Calculated properties

When WMo₃N₄ (space group P2/m) is calculated with PET-OMat-S (machine-learned potential), the shear modulus (Hill average) is 217.5 GPa and the Young's modulus (Hill average) is 539.8 GPa.